Relaxed structures from a DFT study of a Si vacancy near the interface of pseudomorphic Ge on Si(001)

They can include metastable forms and reference structures, such as a clean host or a free molecule. Learned potentials proposed many of the starting structures, and made any amorphous part.

A periodic cell (Ge120Si119, charge -1, net moment 3 μB), relaxed in r2SCAN:
239
Lattice="12.174 0 0 0 12.174 0 0 0 33.8162" pbc="T T T"
Ge 7.912 0.609 0.717
Ge 11.564 1.826 0.716
Ge 3.043 3.044 0.717
Ge 6.695 4.261 0.716
Ge 10.347 5.479 0.717
Ge 1.825 6.696 0.716
Ge 5.478 7.914 0.717
Ge 9.13 9.131 0.716
Ge 0.608 10.348 0.717
Ge 4.26 11.566 0.716
Ge -0.001 0 2.183
Ge 3.652 1.218 2.183
Ge 7.304 2.436 2.182
Ge 10.956 3.652 2.183
Ge 2.434 4.87 2.183
Ge 6.086 6.087 2.182
Ge 9.738 7.305 2.183
Ge 1.217 8.522 2.183
Ge 4.869 9.74 2.183
Ge 8.521 10.957 2.183
Ge 1.826 0.609 3.642
Ge 5.478 1.827 3.642
Ge 9.13 3.044 3.642
Ge 0.608 4.261 3.642
Ge 4.26 5.479 3.642
Ge 7.912 6.696 3.642
Ge 11.564 7.914 3.642
Ge 3.043 9.131 3.642
Ge 6.695 10.349 3.642
Ge 10.347 11.565 3.642
Ge 6.088 0.002 5.105
Ge 9.739 1.218 5.104
Ge 1.218 2.436 5.104
Ge 4.869 3.653 5.104
Ge 8.521 4.87 5.104
Ge 12.172 6.087 5.104
Ge 3.651 7.305 5.105
Ge 7.302 8.521 5.104
Ge 10.956 9.739 5.105
Ge 2.434 10.958 5.105
Ge 7.913 0.61 6.567
Ge 11.565 1.826 6.565
Ge 3.044 3.044 6.567
Ge 6.695 4.262 6.566
Ge 10.346 5.479 6.567
Ge 1.825 6.697 6.565
Ge 5.477 7.913 6.567
Ge 9.128 9.131 6.565
Ge 0.608 10.349 6.565
Ge 4.262 11.566 6.565
Ge 0.001 0.001 8.028
Ge 3.654 1.218 8.03
Ge 7.305 2.438 8.03
Ge 10.957 3.652 8.028
Ge 2.433 4.871 8.028
Ge 6.085 6.086 8.03
Ge 9.736 7.306 8.029
Ge 1.216 8.522 8.028
Ge 4.868 9.741 8.028
Ge 8.522 10.957 8.028
Ge 1.828 0.607 9.489
Ge 5.481 1.824 9.493
Ge 9.131 3.048 9.492
Ge 0.608 4.262 9.49
Ge 4.259 5.476 9.492
Ge 7.909 6.699 9.493
Ge 11.562 7.917 9.489
Ge 3.042 9.132 9.489
Ge 6.695 10.349 9.491
Ge 10.348 11.565 9.489
Ge 9.739 1.219 10.95
Ge 3.651 7.305 10.95
Ge 1.217 2.434 10.95
Ge 4.864 3.646 10.956
Ge 8.527 4.878 10.957
Ge -0.001 6.089 10.95
Ge 7.297 8.525 10.958
Ge 10.961 9.743 10.955
Ge 2.43 10.955 10.955
Ge 6.094 12.172 10.958
Ge 7.925 0.6 12.421
Ge 11.566 1.822 12.41
Ge 3.038 3.027 12.422
Ge 6.695 4.262 12.408
Ge 10.352 5.497 12.422
Ge 1.824 6.702 12.41
Ge 5.466 7.924 12.421
Ge 9.13 9.135 12.414
Ge 0.608 10.349 12.425
Ge 4.261 11.563 12.414
Ge 12.167 0.006 13.886
Ge 3.625 1.191 13.892
Ge 7.298 2.431 13.866
Ge 10.955 3.654 13.862
Ge 2.435 4.87 13.862
Ge 6.092 6.093 13.866
Ge 9.765 7.333 13.893
Ge 1.223 8.518 13.886
Ge 4.844 9.745 13.894
Ge 8.547 10.952 13.895
Ge 5.466 1.815 15.321
Ge 9.129 3.035 15.318
Ge 0.608 4.262 15.318
Ge 4.261 5.488 15.319
Ge 7.924 6.708 15.322
Ge 6.695 10.349 15.324
Ge 1.822 0.522 15.383
Ge 11.569 8.002 15.385
Ge 2.997 9.205 15.384
Ge 10.395 11.493 15.385
Ge 9.73 1.194 16.765
Ge 1.205 2.416 16.763
Ge 4.861 3.652 16.775
Ge 8.529 4.871 16.775
Ge 0.011 6.107 16.763
Ge 3.66 7.33 16.765
Ge 7.363 8.545 16.789
Ge 6.027 12.152 16.788
Ge 11.282 9.848 16.994
Ge 2.108 10.85 16.992
Si 7.889 0.594 18.169
Si 11.562 1.789 18.176
Si 3.027 3.039 18.171
Si 6.695 4.261 18.172
Si 10.362 5.483 18.171
Si 1.828 6.733 18.177
Si 5.501 7.929 18.169
Si 9.241 9.167 18.154
Si 4.149 11.53 18.154
Si 1.19 8.607 19.444
Si 0.024 12.089 19.443
Si 3.639 1.204 19.519
Si 7.299 2.428 19.521
Si 10.959 3.64 19.513
Si 2.43 4.882 19.513
Si 6.09 6.094 19.521
Si 9.749 7.318 19.519
Si 4.858 9.749 19.52
Si 8.531 10.948 19.52
Si 1.795 0.589 20.847
Si 11.593 7.932 20.848
Si 3.011 9.133 20.846
Si 10.377 11.563 20.847
Si 5.468 1.823 20.876
Si 9.133 3.037 20.875
Si 0.608 4.261 20.874
Si 4.256 5.485 20.876
Si 7.921 6.699 20.876
Si 6.694 10.348 20.873
Si 6.087 -0.001 22.237
Si 9.749 1.206 22.225
Si 1.214 2.424 22.223
Si 4.865 3.654 22.235
Si 8.524 4.868 22.235
Si 0.001 6.098 22.223
Si 3.64 7.317 22.225
Si 7.302 8.523 22.237
Si 10.958 9.739 22.223
Si 2.431 10.957 22.223
Si 7.918 0.608 23.591
Si 11.565 1.825 23.591
Si 3.037 3.041 23.59
Si 6.695 4.261 23.594
Si 10.352 5.481 23.591
Si 1.824 6.697 23.591
Si 5.471 7.914 23.591
Si 9.134 9.132 23.591
Si 0.607 10.348 23.588
Si 4.255 11.564 23.59
Si 3.651 1.217 24.954
Si 7.305 2.434 24.954
Si 10.957 3.652 24.953
Si 2.432 4.869 24.953
Si 6.084 6.088 24.954
Si 9.738 7.305 24.954
Si 1.215 8.523 24.954
Si 4.867 9.74 24.955
Si 8.522 10.956 24.955
Si 0 12.172 24.954
Si 1.825 0.609 26.317
Si 5.477 1.826 26.316
Si 9.131 3.044 26.316
Si 0.608 4.261 26.317
Si 4.259 5.478 26.316
Si 7.912 6.696 26.316
Si 11.564 7.913 26.317
Si 3.041 9.13 26.317
Si 6.695 10.348 26.316
Si 10.348 11.566 26.317
Si 6.086 0 27.679
Si 9.738 1.218 27.68
Si 1.217 2.435 27.68
Si 4.868 3.652 27.68
Si 8.521 4.87 27.68
Si -0.001 6.087 27.68
Si 3.651 7.304 27.679
Si 7.303 8.522 27.679
Si 10.955 9.739 27.68
Si 2.434 10.957 27.68
Si 7.912 0.609 29.042
Si 11.564 1.827 29.042
Si 3.043 3.044 29.042
Si 6.695 4.261 29.042
Si 10.347 5.478 29.042
Si 1.825 6.696 29.042
Si 5.477 7.913 29.042
Si 9.129 9.131 29.042
Si 0.608 10.348 29.042
Si 4.26 11.565 29.042
Si -0.001 0 30.405
Si 3.651 1.218 30.405
Si 7.303 2.435 30.405
Si 10.956 3.652 30.405
Si 2.434 4.87 30.405
Si 6.086 6.087 30.405
Si 9.738 7.305 30.405
Si 1.217 8.522 30.405
Si 4.869 9.739 30.405
Si 8.521 10.957 30.405
Si 1.825 0.609 31.768
Si 5.477 1.826 31.769
Si 9.13 3.044 31.769
Si 0.608 4.261 31.769
Si 4.26 5.479 31.768
Si 7.912 6.696 31.769
Si 11.564 7.913 31.768
Si 3.043 9.131 31.768
Si 6.695 10.348 31.768
Si 10.347 11.565 31.768
Si 6.086 0 33.127
Si 9.738 1.218 33.127
Si 1.217 2.435 33.127
Si 4.869 3.652 33.127
Si 8.521 4.87 33.127
Si -0.001 6.087 33.127
Si 3.652 7.305 33.127
Si 7.304 8.522 33.127
Si 10.956 9.74 33.127
Si 2.434 10.957 33.127

A periodic cell (Ge120Si119, charge -1, net moment 1 μB), relaxed in r2SCAN:
239
Lattice="12.174 0 0 0 12.174 0 0 0 33.8162" pbc="T T T"
Ge 7.905 0.601 0.714
Ge 11.556 1.819 0.714
Ge 3.034 3.037 0.713
Ge 6.688 4.255 0.713
Ge 10.339 5.473 0.714
Ge 1.817 6.691 0.714
Ge 5.47 7.907 0.714
Ge 9.122 9.124 0.714
Ge 0.6 10.342 0.714
Ge 4.252 11.558 0.714
Ge 3.643 1.211 2.177
Ge 7.297 2.429 2.177
Ge 10.948 3.647 2.178
Ge 2.425 4.864 2.177
Ge 6.079 6.082 2.177
Ge 9.732 7.299 2.179
Ge 1.209 8.517 2.179
Ge 4.861 9.733 2.179
Ge 8.514 10.95 2.179
Ge 12.164 12.168 2.179
Ge 1.816 0.606 3.635
Ge 5.47 1.821 3.633
Ge 9.122 3.039 3.636
Ge 0.6 4.257 3.636
Ge 4.252 5.476 3.633
Ge 7.905 6.691 3.635
Ge 11.557 7.91 3.638
Ge 3.035 9.128 3.637
Ge 6.686 10.343 3.637
Ge 10.338 11.56 3.638
Ge 9.73 1.213 5.098
Ge 1.209 2.432 5.097
Ge 4.861 3.648 5.09
Ge 8.513 4.865 5.097
Ge 12.167 6.084 5.098
Ge 3.643 7.3 5.096
Ge 7.297 8.516 5.096
Ge 10.948 9.736 5.101
Ge 2.425 10.955 5.096
Ge 6.079 12.171 5.096
Ge 7.902 0.607 6.558
Ge 11.557 1.821 6.556
Ge 3.037 3.043 6.552
Ge 6.683 4.256 6.552
Ge 10.339 5.478 6.555
Ge 1.819 6.692 6.559
Ge 5.471 7.907 6.554
Ge 9.12 9.127 6.559
Ge 0.602 10.346 6.559
Ge 4.251 11.567 6.555
Ge 3.65 1.223 8.017
Ge 7.293 2.435 8.017
Ge 10.948 3.65 8.012
Ge 2.429 4.864 8.018
Ge 6.072 6.078 8.016
Ge 9.729 7.301 8.02
Ge 1.209 8.518 8.019
Ge 4.861 9.737 8.008
Ge 8.515 10.957 8.019
Ge 12.169 12.172 8.021
Ge 1.826 0.611 9.476
Ge 5.47 1.831 9.487
Ge 9.118 3.052 9.471
Ge 0.602 4.248 9.472
Ge 4.251 5.473 9.487
Ge 7.896 6.69 9.473
Ge 11.555 7.914 9.479
Ge 3.042 9.126 9.473
Ge 6.681 10.35 9.472
Ge 10.342 11.561 9.479
Ge 6.085 0.001 10.943
Ge 9.73 1.227 10.925
Ge 1.204 2.426 10.946
Ge 8.516 4.874 10.943
Ge 12.167 6.074 10.925
Ge 3.636 7.302 10.945
Ge 7.283 8.519 10.925
Ge 10.949 9.738 10.946
Ge 2.441 10.956 10.929
Ge 4.862 3.653 10.96
Ge 7.92 0.602 12.395
Ge 11.546 1.813 12.402
Ge 3.025 3.042 12.414
Ge 6.698 4.265 12.417
Ge 10.348 5.486 12.398
Ge 1.8 6.702 12.397
Ge 5.466 7.915 12.404
Ge 9.101 9.12 12.387
Ge 0.621 10.356 12.39
Ge 4.26 11.56 12.408
Ge 3.615 1.2 13.871
Ge 7.302 2.418 13.863
Ge 10.949 3.651 13.856
Ge 2.422 4.886 13.863
Ge 6.111 6.106 13.876
Ge 9.82 7.339 13.86
Ge 1.137 8.508 13.863
Ge 4.866 9.737 13.88
Ge 8.585 10.97 13.858
Ge 12.076 12.133 13.866
Ge 1.741 0.607 15.302
Ge 5.459 1.803 15.316
Ge 9.157 2.947 15.325
Ge 0.567 4.357 15.325
Ge 4.264 5.499 15.315
Ge 7.985 6.7 15.306
Ge 2.987 9.143 15.3
Ge 6.743 10.331 15.304
Ge 11.425 8.339 15.426
Ge 10.46 11.131 15.43
Ge 9.761 1.018 16.72
Ge 12.142 6.286 16.72
Ge 1.161 2.468 16.761
Ge 4.862 3.651 16.765
Ge 8.564 4.836 16.761
Ge 3.713 7.355 16.772
Ge 7.569 8.589 16.792
Ge 2.178 10.895 16.775
Ge 6.015 12.121 16.771
Si 5.613 7.959 18.142
Si 4.117 11.512 18.145
Si 7.89 0.568 18.159
Si 11.515 1.797 18.165
Si 3.017 3.038 18.156
Si 6.71 4.257 18.156
Si 10.383 5.514 18.163
Si 1.842 6.727 18.162
Si 9.55 9.275 18.163
Ge 0.12 10.18 18.154
Si 3.616 1.197 19.504
Si 7.301 2.417 19.503
Si 10.948 3.655 19.502
Si 2.426 4.876 19.503
Si 6.111 6.099 19.503
Si 9.779 7.344 19.52
Si 1.182 8.507 19.547
Si 4.865 9.734 19.504
Si 8.557 10.942 19.525
Si 12.116 12.158 19.541
Si 1.8 0.583 20.873
Si 5.464 1.811 20.856
Si 9.122 3.048 20.872
Si 0.604 4.247 20.873
Si 4.264 5.484 20.856
Si 7.929 6.717 20.866
Si 11.578 7.867 20.937
Si 3.035 9.124 20.869
Si 6.7 10.342 20.862
Si 10.319 11.601 20.936
Si 1.208 2.42 22.233
Si 4.863 3.647 22.217
Si 8.519 4.877 22.229
Si 3.643 7.295 22.232
Si 7.293 8.521 22.237
Si 10.951 9.735 22.247
Si 2.433 10.946 22.238
Si 6.086 12.17 22.227
Si 9.719 1.245 22.276
Si -0.001 6.046 22.276
Si 7.893 0.615 23.613
Si 11.562 1.829 23.614
Si 3.039 3.036 23.588
Si 6.688 4.258 23.586
Si 10.335 5.458 23.617
Si 1.83 6.678 23.61
Si 5.468 7.905 23.597
Si 9.121 9.127 23.602
Si 0.605 10.338 23.604
Si 4.261 11.559 23.594
Si 3.648 1.212 24.955
Si 7.287 2.439 24.967
Si 10.948 3.643 24.982
Si 2.436 4.854 24.967
Si 6.079 6.078 24.957
Si 9.729 7.297 24.963
Si 1.213 8.511 24.963
Si 4.863 9.732 24.958
Si 8.511 10.954 24.962
Si 12.169 12.167 24.963
Si 1.822 0.603 26.32
Si 5.465 1.824 26.326
Si 9.118 3.032 26.331
Si 0.606 4.255 26.329
Si 4.258 5.467 26.326
Si 7.903 6.686 26.322
Si 11.558 7.904 26.322
Si 3.038 9.123 26.323
Si 6.687 10.34 26.323
Si 10.34 11.558 26.322
Si 9.729 1.206 27.688
Si 1.211 2.426 27.686
Si 4.861 3.645 27.692
Si 8.513 4.862 27.687
Si 12.168 6.081 27.687
Si 3.646 7.296 27.683
Si 7.295 8.513 27.683
Si 10.949 9.731 27.682
Si 2.428 10.95 27.683
Si 6.078 12.167 27.683
Si 7.903 0.598 29.047
Si 11.557 1.817 29.045
Si 3.034 3.036 29.05
Si 6.688 4.252 29.05
Si 10.341 5.47 29.046
Si 1.82 6.689 29.046
Si 5.471 7.904 29.046
Si 9.122 9.121 29.044
Si 0.601 10.341 29.043
Si 4.253 11.558 29.045
Si 3.644 1.209 30.409
Si 7.297 2.425 30.409
Si 10.949 3.644 30.407
Si 2.426 4.863 30.409
Si 6.079 6.079 30.409
Si 9.731 7.296 30.407
Si 1.21 8.515 30.406
Si 4.862 9.731 30.407
Si 8.513 10.946 30.407
Si 12.166 12.165 30.406
Si 1.817 0.601 31.769
Si 5.47 1.818 31.77
Si 9.123 3.035 31.77
Si 0.599 4.254 31.77
Si 4.252 5.471 31.77
Si 7.905 6.688 31.769
Si 11.557 7.906 31.768
Si 3.035 9.124 31.769
Si 6.687 10.339 31.769
Si 10.339 11.557 31.768
Si 9.731 1.209 33.126
Si 1.209 2.427 33.125
Si 4.861 3.645 33.126
Si 8.514 4.862 33.126
Si 12.165 6.08 33.126
Si 3.643 7.298 33.126
Si 7.296 8.514 33.126
Si 10.948 9.732 33.126
Si 2.426 10.949 33.126
Si 6.079 12.166 33.126

A periodic cell (Ge120Si119, charge -3, net moment 1 μB), relaxed in r2SCAN:
239
Lattice="12.174 0 0 0 12.174 0 0 0 33.8162" pbc="T T T"
Ge 7.906 0.606 0.712
Ge 11.559 1.823 0.712
Ge 3.036 3.042 0.712
Ge 6.688 4.259 0.713
Ge 10.34 5.477 0.712
Ge 1.819 6.694 0.713
Ge 5.471 7.911 0.713
Ge 9.123 9.128 0.713
Ge 0.601 10.346 0.712
Ge 4.254 11.562 0.714
Ge 3.643 1.214 2.179
Ge 7.296 2.432 2.18
Ge 10.949 3.649 2.177
Ge 2.426 4.867 2.179
Ge 6.079 6.085 2.18
Ge 9.732 7.302 2.181
Ge 1.209 8.52 2.18
Ge 4.861 9.735 2.182
Ge 8.512 10.953 2.181
Ge 12.165 12.171 2.18
Ge 1.817 0.605 3.639
Ge 5.469 1.822 3.638
Ge 9.124 3.04 3.638
Ge 0.599 4.258 3.638
Ge 4.253 5.476 3.639
Ge 7.905 6.693 3.639
Ge 11.558 7.911 3.641
Ge 3.034 9.127 3.642
Ge 6.686 10.345 3.642
Ge 10.338 11.561 3.64
Ge 9.729 1.213 5.101
Ge 1.206 2.431 5.099
Ge 4.86 3.649 5.099
Ge 8.516 4.865 5.098
Ge 12.167 6.084 5.102
Ge 3.641 7.298 5.105
Ge 7.295 8.517 5.103
Ge 10.947 9.736 5.104
Ge 2.425 10.954 5.103
Ge 6.076 12.172 5.103
Ge 7.902 0.605 6.565
Ge 11.555 1.818 6.562
Ge 3.032 3.042 6.558
Ge 6.69 4.253 6.557
Ge 10.34 5.477 6.562
Ge 1.816 6.688 6.57
Ge 5.469 7.908 6.564
Ge 9.121 9.126 6.566
Ge 0.599 10.345 6.565
Ge 4.25 11.563 6.566
Ge 3.638 1.22 8.024
Ge 7.297 2.433 8.028
Ge 10.946 3.647 8.02
Ge 2.42 4.857 8.033
Ge 6.08 6.075 8.02
Ge 9.732 7.3 8.029
Ge 1.206 8.516 8.028
Ge 4.859 9.735 8.025
Ge 8.513 10.954 8.028
Ge 12.161 12.169 8.03
Ge 1.816 0.605 9.49
Ge 5.464 1.826 9.486
Ge 9.124 3.049 9.487
Ge 0.592 4.237 9.495
Ge 4.256 5.469 9.482
Ge 7.901 6.69 9.485
Ge 11.556 7.912 9.493
Ge 3.033 9.127 9.488
Ge 6.684 10.344 9.487
Ge 10.337 11.556 9.494
Ge 6.072 -0.001 10.945
Ge 9.727 1.221 10.944
Ge 12.165 6.071 10.942
Ge 3.647 7.295 10.94
Ge 7.304 8.518 10.946
Ge 1.182 2.406 10.974
Ge 4.859 3.649 10.958
Ge 8.528 4.878 10.959
Ge 10.946 9.734 10.964
Ge 2.414 10.95 10.952
Ge 7.901 0.601 12.399
Ge 3.024 3.03 12.414
Ge 6.693 4.266 12.415
Ge 10.348 5.508 12.431
Ge 1.82 6.69 12.393
Ge 5.471 7.915 12.402
Ge 9.113 9.127 12.425
Ge 0.603 10.338 12.431
Ge 4.247 11.554 12.407
Ge 11.537 1.764 12.453
Ge 3.6 1.191 13.874
Ge 7.293 2.425 13.864
Ge 10.948 3.646 13.86
Ge 2.425 4.871 13.863
Ge 6.116 6.108 13.874
Ge 9.861 7.369 13.92
Ge 1.136 8.465 13.872
Ge 4.859 9.732 13.874
Ge 8.586 10.997 13.877
Ge 12.02 12.068 13.955
Ge 1.739 0.572 15.312
Ge 5.45 1.804 15.312
Ge 9.14 2.985 15.33
Ge 0.58 4.319 15.332
Ge 4.267 5.496 15.31
Ge 7.979 6.731 15.308
Ge 2.992 9.13 15.287
Ge 6.724 10.341 15.288
Ge 11.496 8.346 15.511
Ge 10.362 11.093 15.568
Ge 9.741 1.068 16.713
Ge 12.158 6.243 16.707
Ge 1.17 2.437 16.762
Ge 4.861 3.651 16.763
Ge 8.552 4.869 16.758
Ge 3.693 7.343 16.769
Ge 7.507 8.6 16.794
Ge 2.236 10.883 16.787
Ge 6.034 12.134 16.77
Si 5.579 7.955 18.134
Si 9.5 9.355 18.059
Ge 0.172 10.134 18.077
Si 4.153 11.521 18.138
Si 7.892 0.603 18.162
Si 11.511 1.797 18.16
Si 3.02 3.032 18.154
Si 6.706 4.27 18.151
Si 10.383 5.529 18.153
Si 1.836 6.706 18.162
Si 3.622 1.195 19.5
Si 7.292 2.436 19.504
Si 10.949 3.665 19.492
Si 2.435 4.869 19.501
Si 6.109 6.11 19.498
Si 9.779 7.409 19.451
Si 1.21 8.512 19.534
Si 4.868 9.738 19.504
Si 8.538 10.955 19.508
Si 12.125 12.123 19.49
Si 1.787 0.583 20.846
Si 7.953 6.738 20.827
Si 5.461 1.82 20.857
Si 9.125 3.056 20.864
Si 0.603 4.257 20.866
Si 4.269 5.487 20.856
Si 11.576 7.889 20.895
Si 3.044 9.121 20.868
Si 6.699 10.356 20.858
Si 10.326 11.596 20.899
Si 6.083 0.002 22.225
Si 1.208 2.421 22.216
Si 4.864 3.654 22.218
Si 8.524 4.897 22.207
Si 12.168 6.069 22.25
Si 3.653 7.301 22.232
Si 7.303 8.528 22.219
Si 10.953 9.742 22.226
Si 2.431 10.953 22.223
Si 9.726 1.241 22.25
Si 7.901 0.619 23.598
Si 11.562 1.834 23.598
Si 3.035 3.043 23.58
Si 6.697 4.271 23.573
Si 10.34 5.471 23.6
Si 1.825 6.691 23.595
Si 5.481 7.91 23.587
Si 9.127 9.135 23.587
Si 0.605 10.346 23.589
Si 4.255 11.569 23.585
Si 3.647 1.22 24.948
Si 4.866 9.74 24.945
Si 12.171 0 24.951
Si 7.295 2.446 24.95
Si 10.95 3.651 24.965
Si 2.432 4.865 24.952
Si 6.086 6.085 24.951
Si 9.733 7.306 24.951
Si 1.215 8.521 24.952
Si 8.516 10.959 24.951
Si 1.821 0.612 26.313
Si 5.471 1.833 26.312
Si 9.123 3.041 26.32
Si 0.606 4.264 26.319
Si 4.258 5.476 26.313
Si 7.91 6.693 26.315
Si 11.561 7.913 26.314
Si 3.042 9.131 26.311
Si 6.69 10.349 26.312
Si 10.344 11.566 26.314
Si 6.082 0.002 27.673
Si 9.732 1.215 27.679
Si 1.211 2.435 27.679
Si 4.863 3.653 27.68
Si 8.518 4.869 27.68
Si 12.169 6.089 27.679
Si 3.648 7.304 27.675
Si 7.298 8.521 27.675
Si 10.951 9.739 27.675
Si 2.431 10.957 27.674
Si 7.906 0.606 29.04
Si 11.559 1.825 29.04
Si 3.037 3.044 29.041
Si 6.691 4.26 29.041
Si 10.344 5.478 29.041
Si 1.822 6.697 29.039
Si 5.473 7.912 29.038
Si 9.124 9.129 29.037
Si 0.605 10.348 29.036
Si 4.256 11.566 29.037
Si 3.646 1.216 30.402
Si 7.298 2.433 30.403
Si 10.95 3.651 30.404
Si 2.428 4.87 30.403
Si 6.081 6.086 30.402
Si 9.733 7.304 30.402
Si 1.212 8.522 30.402
Si 4.864 9.739 30.399
Si 8.515 10.954 30.402
Si 12.168 12.172 30.402
Si 1.82 0.607 31.765
Si 5.472 1.824 31.766
Si 9.124 3.042 31.767
Si 0.602 4.26 31.767
Si 4.254 5.477 31.766
Si 7.907 6.695 31.766
Si 11.559 7.913 31.765
Si 3.038 9.13 31.765
Si 6.689 10.346 31.765
Si 10.341 11.563 31.765
Si 9.732 1.215 33.122
Si 1.211 2.432 33.122
Si 4.862 3.651 33.123
Si 8.514 4.868 33.123
Si 12.167 6.086 33.122
Si 3.645 7.303 33.122
Si 7.297 8.52 33.123
Si 10.949 9.737 33.123
Si 2.428 10.955 33.123
Si 6.08 12.171 33.123
